Calculated properties

When cyclo[CH(SiI3)CHCHCHCH] adsorbed on Co/Si-terminated CoSi2(110) is calculated with rev-vdW-DF2, the change in zero-point vibrational energy (ZPVE) upon adsorption is 0.03 eV, the sum of net atomic Bader charges over the adsorbate is -1.14 e, the ΔWF on adsorption, 1.21 nm² per adsorbate is -0.68 eV and the maximum harmonic vibrational wavenumber of the adsorbate is 3094 1/cm. We ran RPBE//r2SCAN+rVV10 on the reaction Cl* + H* → HCl(g) (recombinative desorption) at two top atoms that face each other across a trough (Al-Cl and As-H) on otherwise clean AlAs(110) (1.36 nm² cell) (remark: r2SCAN+rVV10 missed its lab check on barriers; no saddle was found) and found that its energy barrier is 0.96 eV. We ran HSE06 on a Si monovacancy near the interface between HfSiO4 and Si(001) (Si region, 8.6 Å from its upper (001) boundary with HfSiO4 (interface no. 1), 4 Si in the site's first coordination shell) (remark: one site in one model; this method missed its lab check) and found that its Fermi energy relative to the Si VBM at which charge states +1 and 0 are equally stable is 0.11 eV, its thermodynamic transition level (+1/0), energy below the conduction band minimum of Si is 1.01 eV, its thermodynamic transition level ε(+1/0) relative to the valence band maximum of amorphous HfSiO4 is 2.96 eV and its conduction band minimum of amorphous HfSiO4 minus the (+1/0) charge transition level is 2.94 eV. We ran r2SCAN+rVV10//rev-vdW-DF2 on the reaction TiCl* → Ti* + Cl* on Al-terminated Al3Ti(110) precovered with 10.7 C per nm² (1.4 nm² cell) (remark: the same calculation in rev-vdW-DF2 missed its lab check on clean surfaces' barriers; the surface itself rearranges; an adsorbed state may be short-lived; the layer has a lower arrangement that the search missed; may include a further rebuilding of the surface) and found that its activation energy from the adsorbed reactant is 0.28 eV. When substitutional Mg on the B site (Mg_B) in BN [No. 216] (net spin moment: 1 μB for charge 0, 0 μB for charge -1) is calculated with HSE06 + one-dimensional multiphonon theory (remark: from an extrapolated curve; near or past the s-wave limit, so it only shows fast capture; such values missed their lab check badly, and real capture can be far faster), the direct multiphonon hole capture cross-section at 300 K, charge state -1 is 3.5e-13 cm², the direct multiphonon hole capture cross-section at 150 K, charge state -1 is 7e-13 cm², the direct multiphonon hole capture cross-section at 450 K, charge state -1 is 2.4e-13 cm², the C_p (300 K, direct multiphonon capture, defect charge q = -1 before capture) is 4.1e-06 cm³/s and the thermal activation energy of σ_p near 300 K, hole capture by the defect in charge state -1 is -0.03 eV. We ran r2SCAN+rVV10 on the reaction Mn(CH3COO)2* → Mn vacancy + Mn(CH3COO)2(g) at a top Mn atom (originally bonded to 5 Cl) on MnCl2(10-14) (cell area 1.58 nm²) (remark: not checked against measurements) and found that its energy change on desorption of the etch product is 2.95 eV. We ran rev-vdW-DF2 on the surface reaction H2O_ads → OH_ads + H_ads on Ir(211) with 1.8 × 10¹⁴ cm⁻² of preadsorbed CH2CHCH2 (A = 1.09 nm²) (remark: this method missed its lab check on clean surfaces' barriers; any barrier to entering the layer is left out) and found that its transition-state energy referenced to the vapor-phase reactant is -0.10 eV. When the reaction O-H* + O-SiF3* → (O)2SiF2* + HF (later ligand exchange; following O-H* + SiF4 → O-SiF3* + HF; the grafted Si is bonded to one O of the surface) on amorphous SiO2 with 4.1 OH/nm² (surface supercell of 1.45 nm²) is calculated with transition-state theory on ωB97M-V//r2SCAN+rVV10 with a CCSD(T) cluster correction (remark: r2SCAN+rVV10 missed its lab check on barriers; a higher saddle may lie on the way; one patch of a glass that a learned potential made), the log10(k/s⁻¹) at 100 °C is -2.8, the log10(k/s⁻¹) at 200 °C is 0.0, the log10(k/s⁻¹) at 300 °C is 1.9 and the log10(k/s⁻¹) at 400 °C is 3.2. We ran HSE06 ΔSCF on HSE06+D3(BJ) geometries on an Al atom (bonded to 3 O at 1.68 to 1.81 Å and 1 S at 2.41 Å; bonded to the added S; 2.0 Å into the amorphous Al2O3 from the interface) at S on O's site (charge +2; 0.6 Å into the amorphous Al2O3 from the interface) in a stack of monolayer MoS2 capped with amorphous Al2O3 (remark: atoms' shifts narrowly missed their lab check; one small model of the interface; includes a wider rearrangement of the stack; atoms move off their sites; the frozen core made Al's shifts 12% off in test molecules) and found that its Al 2p CLS vs. the same atom with the defect absent is 0.97 eV. When Mg on Zr's site in amorphous Zr41Si11N48 (mean over sites) is calculated with r2SCAN (remark: not checked against measurements; a learned potential made the glass; some hops differ from the host atom's; sites were chosen for an easy hop of the host's atom), the binding energy to a neighboring Zr vacancy (positive = attractive) is -0.47 eV and the vacancy-assisted diffusion activation energy measured from the Zr self-diffusion value (difference of migration barriers, less the binding to the vacancy) is -0.98 eV. We ran PBEsol on HSE06 geometries on the N–Bi complex (N_i–Bi_Si) in Si (charge +1, spin 1/2, about Cs symmetry, nucleus: Si with 1 N at 1.73 Å and 3 Si at 2.30 to 2.56 Å, with the most spin) (remark: sensitive to the k-mesh; the isotropic part lacks core polarization) and found that its isotropic part of the ²⁹Si hyperfine tensor is -58.9 MHz and its axial spin-dipolar term b of the ²⁹Si A-tensor (A∥ = a_iso + 2b) is -24.7 MHz. We ran r2SCAN on interstitial Cu (Cu_i) diffusion in zircon (O4SiZr) (path: the lowest for long-range travel along one line, charge +2) (remark: the supercell may bias an open shell's anisotropy; not checked against measurements) and found that its E_m(ΔV/V_0 = -1.5%, hydrostatic strain) is 0.327 eV, its E_m(ΔV/V_0 = +1.5%, hydrostatic strain) is 0.295 eV, its E_m at -2% biaxial (001) in-plane strain is 0.364 eV, its E_m at +2% biaxial (001) in-plane strain is 0.262 eV, its migration energy at -1% strain under uniaxial stress along [100], most favorable orientation is 0.344 eV and its migration energy at +1% strain under uniaxial stress along [100], most favorable orientation is 0.318 eV. We ran ωB97M(2) with measured sublimation enthalpies on the reaction Ru(acac)2(CO)2(g) + 3/2 HCHO(g) → Ru(s) + 3 C2H2(g) + 15/2 CO(g) + 11/2 H2(g) (acac: acetylacetonate) (remark: the same calculation in ωB97M-V missed its lab check) and found that its heat of reaction at 298 K (ΔH) is 12.22 eV. When an O atom (bonded to 3 Ga; 2.56 Å from the defect) at an O vacancy holding one H (charge -1; as H on metal; the missing O was bonded to 3 Ga; nearest metals Ga at 1.9 Å, Ga at 1.9 Å, Ga at 2.0 Å, Ga at 2.6 Å and Ga at 3.2 Å) in non-crystalline Ga2O3 is calculated with LAK on r2SCAN geometries (remark: such values missed their lab check; a learned potential made the glass; metals trap two of the electrons), the nuclear quadrupole coupling constant C_Q of ¹⁷O is 6.16 MHz. When substitutional Ca on the Si site (Ca_Si) in 4H-CSi (4H polytype, charge -1, spin 1/2, on the quasi-cubic site of Si, about Cs symmetry, nucleus: Ca with 5 C at 2.23 to 2.95 Å, part of the defect, 2.23 Å from the atom with the most spin) is calculated with HSE06 (remark: the isotropic part lacks core polarization), the ⁴³Ca Fermi contact coupling is -10.2 MHz and the anisotropic ⁴³Ca hyperfine constant b (A∥ = a + 2b) is -8.92 MHz. When an O atom (bonded to 3 Ga at 1.87 to 2.07 Å) in non-crystalline In-Ga oxide of metal composition In:Ga = 1:2 (pristine structure from quench run 4) is calculated with r2SCAN (remark: such values missed their lab check; a learned potential made the glass), the nuclear quadrupole coupling constant C_Q of ¹⁷O is 3.59 MHz and the η_Q is 0.77.